DFT results

| Compound | Space group | System | Method | Remark | Result | measured |
|---|---|---|---|---|---|---|
| Ge2BiSbTe5 (010) | Cm, no. 8 | 9.3 Å thick film | HSE06@PBE | doubtful: differences from other cells or methods may come from unequal k-meshes, smearings or other settings | calculated band gap 0.5 eV | - |
| Li3Ga2 (0001) | R-3m, no. 166 | 9.2 Å thick film | PBE | - | density of states within about 0.2 eV of the Fermi level 0.471 states/eV per atom | - |
| wurtzite GaAs (11-20) | P63mc, no. 186 | 6.0 Å thick film | PBEsol | - | electron affinity 4.5 eV | GaAs (F-43m): electron affinity 4.07 eV (p-type) |
| BeZn2S2Te (010) | Imm2, no. 44 | 7.8 Å thick film | LAK | doubtful: it includes the strain energy of another functional's geometry | surface energy 0.5 J/m2 | - |
| Ti5Al2C3 | R-3m, no. 166 | Al_Ti[0] (site 3 of 3), relative to the pure elements, supercell of 40 atoms | LDA | - | formation energy 1.8 eV | - |
| Zr2CN | R-3m, no. 166 | O_N, on 1 of 7 sublattice sites | MACE-MPA-0 (machine-learned potential) | - | substitution energy -1.9 eV | - |
| MgCuO2 | P21/m, no. 11 | Ga_Cu (site 2 of 2), on 1 of 8 sublattice sites | MS2 | - | calculated widest gap near the Fermi level 0.680 eV; calculated gap between filled and empty levels 0.000 eV | - |
| Nb2CN (100) | Imm2, no. 44 | 4.5 Å thick film | PBE | - | density of states within about 0.2 eV of the Fermi level 0.753 states/eV per atom | - |